Calculated properties

* Tl4CrI6 (Cccm): r2SCAN+U+rVV10 hole effective mass along the b axis 6.5 m₀, hole eff. mass (c direction) 11 m₀, hole effective mass along a 23 m₀
* Cs3LiV2Cl9 (C2/m): r2SCAN+U+rVV10 effective mass of holes in a direction inclined at 16° to [101] 4.1 m₀, hole effective mass along the b axis 31 m₀
* K2UO2S2 (C2/m): DFT-r2SCAN effective mass of holes at 4° to the c-axis 2.8 m₀, hole effective mass along the b axis 7.0 m₀, hole mass 4° off the bc-plane normal 13 m₀
* LiSc(CN2)2 (Pbcn): DFT-r2SCAN hole effective mass along a 1.1 m₀, hole eff. mass (c direction) 1.4 m₀, hole effective mass along the b axis 1.4 m₀
* Sr2CrWO6 (I4/mmm): r2SCAN+U hole effective mass m_h* in the (001) plane 0.93 m₀
* KNaTl2Br8 (I-4): r2SCAN+rVV10 hole effective mass m_h* in the (001) plane 2.6 m₀
* NiSeO4 (Pmn2_1): r2SCAN+U hole effective mass along a 3.0 m₀, hole eff. mass (c direction) 8.6 m₀, hole effective mass along the b axis 11 m₀
* CrV2O6 (C2): r2SCAN+U hole effective mass along the b axis 6.1 m₀, effective mass of holes at 9° to the c-axis 9.2 m₀, hole mass 9° off the bc-plane normal 15 m₀
* K3Ag3CdBr8 (R-3m): r2SCAN+rVV10 hole effective mass m_h* in the (001) plane 1.9 m₀, hole eff. mass (c direction) 5.8 m₀
* FrBiSe2 (R-3m): r2SCAN+rVV10 hole effective mass m_h* in the (001) plane 0.73 m₀, hole eff. mass (c direction) 1.6 m₀
* BaMnBiF (P4/nmm): r2SCAN+rVV10 hole effective mass m_h* in the (001) plane 0.35 m₀
* CsKPbBr4 (I4mm): r2SCAN+rVV10 hole effective mass m_h* in the (001) plane 0.25 m₀
* Pr3ReO8 (P2_1/c): DFT-r2SCAN hole eff. mass (c direction) 6.1 m₀, hole effective mass along a* 9.6 m₀, hole effective mass along the b axis 9.8 m₀
* NaB13C2 (Imma): DFT-r2SCAN hole eff. mass (c direction) 1.0 m₀, hole effective mass along the b axis 1.1 m₀, hole effective mass along a 1.6 m₀
* CsCuPaTe3 (Cmcm): r2SCAN+rVV10 hole effective mass along a 45 m₀
* C10H12Cl2N2Si (C2/c): r2SCAN+rVV10 effective mass of holes in the [101] direction 8.7 m₀
* Yb(CH3ON)2(HCO2)3 (C2): DFT-r2SCAN effective hole mass along a direction tilted 22° from the normal to the a–b plane 3.4 m₀, hole effective mass along the b axis 15 m₀, effective mass of holes in a direction inclined at 3° to [10−1] 20 m₀
* Li2Co3F8 (C2/m): r2SCAN+U hole effective mass along the b axis 6.8 m₀, hole eff. mass (c direction) 14 m₀
* SrErCuS3 (Cmcm): DFT-r2SCAN hole effective mass along a 0.56 m₀, hole eff. mass (c direction) 1.4 m₀, hole effective mass along the b axis 2.5 m₀
* Ca(AsF6)(BF4) (Pnma): DFT-r2SCAN hole effective mass along the b axis 9.0 m₀
* C7H5BF2O3 (P2_1/c): r2SCAN+rVV10 hole effective mass at 3° from the a axis 1.5 m₀, effective hole mass along a direction tilted 3° from the normal to the a–b plane 9.3 m₀, hole effective mass along the b axis 11 m₀
* RbCaMnCl6 (C2): r2SCAN+U+rVV10 effective mass of holes in a direction inclined at 3° to [10−1] 8.6 m₀, hole effective mass along the b axis 26 m₀, effective mass of holes in a direction inclined at 2° to [101] 30 m₀
* CuC12N4H8Br2 (P-1): r2SCAN+rVV10 hole effective mass at 3° from the a axis 8.2 m₀, hole effective mass at 8° from the normal to the ac plane 24 m₀
* C18H14OS2 (P-1): r2SCAN+rVV10 hole effective mass at 4° from the a axis 1.8 m₀, effective mass of holes in a direction inclined at 11° to [01−1] 19 m₀, effective mass of holes in a direction inclined at 6° to [1−1−1] 22 m₀
* inverse spinel Mg2TiO4 (Imma): DFT-r2SCAN hole effective mass along a 2.7 m₀, hole eff. mass (c direction) 4.1 m₀, hole effective mass along the b axis 7.6 m₀
* V2Te2O9 (Fdd2): DFT-r2SCAN hole effective mass along a 1.9 m₀, hole eff. mass (c direction) 3.8 m₀, hole effective mass along the b axis 16 m₀
* Co3O3(PO4) (R3m): r2SCAN+U hole effective mass m_h* in the (001) plane 5.5 m₀, hole eff. mass (c direction) 12 m₀
* Ca6AsP2I3 (C2/m): r2SCAN+rVV10 hole effective mass along the b axis 1.7 m₀, hole effective mass along a 1.7 m₀, effective hole mass along the ab-plane normal 2.6 m₀
* BaGa4Se7 (Pmn2_1): r2SCAN+rVV10 hole effective mass along the b axis 0.48 m₀, hole effective mass along a 5.1 m₀, hole eff. mass (c direction) 7.0 m₀
* C10H14ClN3O2 (Cc): r2SCAN+rVV10 hole effective mass at 4° from the a axis 1.4 m₀, effective hole mass along a direction tilted 4° from the normal to the a–b plane 14 m₀
* PtS2Cl8 (P2_1/c): r2SCAN+rVV10 hole effective mass at 2° from the a axis 1.6 m₀, hole effective mass along the b axis 3.5 m₀, effective hole mass along a direction tilted 2° from the normal to the a–b plane 23 m₀
* Pt3V2S8 (Pbam): DFT-r2SCAN hole eff. mass (c direction) 0.80 m₀, hole effective mass along a 1.6 m₀, hole effective mass along the b axis 2.3 m₀